Computed values

monoclinic As2 O8 Si1 Sr1 [C2/m]; DFT-r2SCAN; calculated smallest direct gap: 4.448 eV